DFT results

Zr3RuIr2Ga3 (P-62m), 193Ir Mössbauer spectrum by r2SCAN meta-GGA => quadrupole splitting ΔE_Q of Ir 5.68 mm/s, main component V_zz of the EFG tensor at Ir 36.8 ×10²¹ V/m², EFG asymmetry (Ir) 0.00
Ce₂H₄Se (R-3m, #166) by r2SCAN meta-GGA => ΔE_hull 0.0 meV per atom, E_coh 3.93 eV per atom, ρ_calc 5.87 g/cm3